Task: estimate the PBEsol result for RbKLiAs (No. 11).
Answer: electron band mass 0.15 m_e

Q: What does PBEsol+D3 give for a two-dimensional structure of BiSbSeTe2 (No. 166) (1 layer)?
A: The electron band mass is 0.09 m_e.

Q: What does LDA give for ordered MoSe0.5Te1.5 (No. 12) (remark: doubtful)?
A: The electron band mass is 0.57 m_e.

Task: estimate the r2SCAN result for LaLuO3 (C2/m).
Answer: electron band mass 1.27 m_e

Q: What does PBEsol give for KAg3ZrSe3S (R3m)?
A: The electron band mass is 0.26 m_e.

Q: What does PBEsol give for MgTa2Se2S2 (Pnnm) (remark: doubtful: the gap is so narrow that the bands may be inverted)?
A: The electron band mass is 0.56 m_e.

Task: estimate the rSCAN result for Ca9Te2SeC9 (P-62m).
Answer: electron band mass 1.19 m_e

Task: estimate the LDA result for ordered PbS0.4Se0.6 (No. 71) (remark: doubtful).
Answer: electron band mass 0.13 m_e

Task: estimate the LDA result for AgAlS2O8 (No. 12).
Answer: electron band mass 0.76 m_e

Q: What does rVV10 give for P2WO8 (No. 164)?
A: The electron band mass is 0.66 m_e.

Task: estimate the BEEF-vdW result for CaGa2B2O7 (No. 167).
Answer: electron band mass 0.59 m_e

Q: What does r2SCAN give for ordered Al0.8In0.2P0.4Sb0.6 (No. 44)?
A: The electron band mass is 0.40 m_e.

Q: What does PBEsol give for Cd2Zn4SSe5 (Cm)?
A: The electron band mass is 0.09 m_e.

Q: What does PBEsol give for CsNaPo (P4/nmm)?
A: The electron band mass is 0.17 m_e.

Task: estimate the r2SCAN result for La2PbSnO6 (R3).
Answer: electron band mass 1.47 m_e

Q: What does optB88-vdW give for ScWN3 (P21/m)?
A: The electron band mass is 0.70 m_e.

Q: What does PBEsol give for BaTa2S6 (C2/m) (remark: doubtful)?
A: The electron band mass is 0.79 m_e.

Q: What does r2SCAN give for LuTaN2O (No. 69) (remark: doubtful)?
A: The electron band mass is 0.44 m_e.

Task: estimate the PBEsol result for MnGe4Se5 (No. 79) (remark: doubtful: the gap is so narrow that the bands may be inverted).
Answer: electron band mass 0.13 m_e

Q: What does MGGAC give for SrGe2As2 (R-3m) (remark: doubtful: the gap is so narrow that the bands may be inverted)?
A: The electron band mass is 0.25 m_e.

Q: What does r2SCAN+rVV10 give for a two-dimensional structure of AgP2BiSe6 (No. 148) (1 layer)?
A: The electron band mass is 0.52 m_e.

Task: estimate the rVV10 result for a two-dimensional structure of PtTeCl2 (No. 2) (2 layers).
Answer: electron band mass 0.83 m_e

Q: What does LDA give for AsPN2F4 (No. 8)?
A: The electron band mass is 0.83 m_e.

Q: What does r2SCAN give for K2SbBr5 (C2)?
A: The electron band mass is 0.51 m_e.

Task: estimate the HSE06 result for PdSi3P2 (No. 1).
Answer: electron band mass 0.19 m_e

Task: estimate the mTASK result for CsIBrF (No. 139).
Answer: electron band mass 0.51 m_e

Task: estimate the r2SCAN result for MgSnN2 (Pna21).
Answer: electron band mass 0.18 m_e

Task: estimate the PBEsol result for Li2Cd2In2Te5Se (P1).
Answer: electron band mass 0.13 m_e

Q: What does HSE06 give for Pb3CdSeTe3 (No. 8)?
A: The electron band mass is 0.20 m_e.

Q: What does LDA give for CsRbZn2P2 (P-3m1) (remark: doubtful)?
A: The electron band mass is 0.11 m_e.

Task: estimate the r2SCAN result for K2TlPO4 (I-42m).
Answer: electron band mass 1.02 m_e

Task: estimate the r2SCAN result for RaI4 (No. 2) (remark: doubtful).
Answer: electron band mass 0.92 m_e